{"compound": "clean (110)-oriented InP surface", "system": "intact adsorbed NH3, coverage 0.68 per nm²", "method": "r2SCAN on r2SCAN+rVV10 geometries", "vacuum level with the adsorbate relative to that of the adsorbate-free surface [eV]": -0.47}
{"compound": "reconstructed amorphous HfO2 with F", "system": "recoil ejection of HfF from the surface, kick along the outward normal to the group HfF as a whole, which has 2 Hf-O and 3 Hf-F bonds to the surface and whose Hf lies 1.90 Å below the highest atom, 1.19 nm² cell at 0 K, one trajectory after a recoil of 17.19 eV", "method": "r2SCAN molecular dynamics", "remark": "a learned potential made the glass", "potential energy gain after 14.19 fs [eV]": 1.75, "potential energy gain after 26.34 fs [eV]": 4.04, "potential energy gain after 42.59 fs [eV]": 6.56, "potential energy gain after 65.9 fs [eV]": 9.07, "potential energy gain after 94.03 fs [eV]": 11.12, "potential energy gain after 129.9 fs [eV]": 11.65}
{"compound": "splitting of Si(CH3)(OH)2-NHSiH3 (model cluster for SiCN) at its Si–N bond by the HF2⁻ anion together with the NH4⁺ cation in aqueous medium", "system": "3 further explicit waters, etchant at 1 mol/L, its parts already together, associative path", "method": "LC-ωPBE-D3(BJ)/SMD//B3LYP-D4", "remark": "this method missed its lab check; in ωB97M-V/SMD it lies below a neighboring minimum, so is no barrier from that side", "ΔG(separated reactants → Si-N cleavage TS3) at 25 °C [kJ/mol]": 19.7}
{"compound": "the aqueous cleavage of the W-O bond of WO2(OH)-OWO2OH (a cluster model of WO3) by HF2⁻", "system": "2 further explicit waters, etchant at 1 mol/L, a path on which the metal first binds the new group", "method": "ωB97M-V/SMD//B3LYP-D4", "remark": "this method missed its lab check; no saddle was found, so a constrained structure stands in for it; includes the metal's uptake of water; the metal may hold too few waters; forms with a further bridge, which can be much lower, were left out", "ΔG(separated reactants → W-O cleavage TS3) at 25 °C [kJ/mol]": -59.5}
{"compound": "the gas-phase oxidative addition Pt(CH2CHCH2)2 + HBr → PtH(CH2CHCH2)2Br", "method": "transition-state theory with Eckart tunneling on PW6B95-D3(BJ)//ωB97X-D3(BJ)", "remark": "the same calculation in ωB97M-V missed its lab check on rates; may be far slower at low pressure", "log₁₀[k∞(100 °C)/(cm³ molec⁻¹ s⁻¹)]": -21.1, "log₁₀[k∞(200 °C)/(cm³ molec⁻¹ s⁻¹)]": -19.4, "log₁₀[k∞(300 °C)/(cm³ molec⁻¹ s⁻¹)]": -18.2, "log₁₀[k∞(400 °C)/(cm³ molec⁻¹ s⁻¹)]": -17.4}
{"compound": "single Cr adatom at a close-packed step on vicinal Au(100)", "method": "transition-state theory on r2SCAN+rVV10", "remark": "this method missed its lab check on barriers", "edge-diffusion jump rate per path along the base of the step at 25 °C [s⁻¹]": 290000, "edge-diffusion jump rate per path along the base of the step at 100 °C [s⁻¹]": 8e+06, "edge-diffusion jump rate per path along the base of the step at 250 °C [s⁻¹]": 3.5e+08, "edge-diffusion jump rate per path along the base of the step at 400 °C [s⁻¹]": 2.9e+09}
{"compound": "otherwise H-terminated 4H-SiC(11-20)", "system": "reaction GeH4(g) → GeH3* + H* (dissociative adsorption; GeH3 goes to the C atom and H to the Si atom) at two bonded surface atoms (bare Si and bare C), 1.07 nm² cell", "method": "HSE06-D3(BJ)//r2SCAN+rVV10", "remark": "not checked against measurements", "reactant adsorption energy (negative if bound) [eV]": -0.54, "energy of reaction from isolated reactants to product [eV]": -2.77, "ΔE from the isolated reactants to the product at the lowest-energy site found [eV]": -3.29}
{"compound": "interstitial O near the interface of SiO2 on the polar faces of 4H-SiC", "system": "4.6 Å into the 4H-SiC from interface 1, the Si face, (0001), of 4H-SiC against SiO2, bonded to 1 C + 1 Si at charge 0, bonded to 3 Si at charge -2", "method": "hybrid DFT (HSE06)", "remark": "one site in one model; this method missed its lab check; includes rebonding", "mass-weighted distortion ΔQ (0/-2) [amu^½ Å]": 8.0}
{"compound": "F on O's site in a stack of amorphous HfO2 and amorphous SiO2 between TiN(001) electrodes with 1.7 more O per nm²", "system": "9.0 Å from the electrode's outer plane at interface 2 (with the amorphous SiO2) and 1.8 Å from the boundary between the oxides, in the amorphous SiO2, at a site bonded to 2 Si, 8.6×10¹³ per cm²", "method": "DFT (r2SCAN)", "remark": "one site in one model", "q at EF of the electrode [e]": 1, "number of electrons transferred from the defect to the electrode (Bader)": 0.44, "Bader charge of the F atom [e]": -0.88, "nearest-neighbour distance of the F atom (F–Si) [angstrom]": 1.640}
{"compound": "clean (110)-oriented GaAs surface", "system": "reaction Mg(C5H5)2(g) → MgC5H5* + C5H5* (dissociative adsorption; MgC5H5 goes to the Ga atom and C5H5 to the As atom) at two top atoms that face each other across a trough (bare Ga and bare As), 1.35 nm² cell", "method": "r2SCAN+rVV10", "remark": "not checked against measurements", "adsorption energy before reaction (negative if bound) [eV]": -0.91, "energy of the product relative to the separated reactants [eV]": 0.95}
{"compound": "Pd2 Si1", "space_group": "P-62m, hexagonal", "system": "silver diffusing by the vacancy mechanism, on Pd's site, paired with a vacancy of Pd", "method": "optB86b-vdW on r2SCAN geometries", "remark": "not checked against measurements; activation energies built on it missed their lab check", "migration barrier in all three dimensions [eV]": 1.38, "E_saddle,max (solute hops) − E_min (solute–vacancy pair) [eV]": 0.57}
{"compound": "SiH4(ads) → SiH3(ads) + H(ads) on acac-precovered (2.6 nm⁻²) Co/Si-terminated CoSi(100)", "system": "1.56 nm² cell, acac: acetylacetonate", "method": "r2SCAN+rVV10//rev-vdW-DF2", "remark": "not checked against measurements; the slab's lower magnetic state isn't used", "reaction energy with each species adsorbed separately [eV]": 0.16}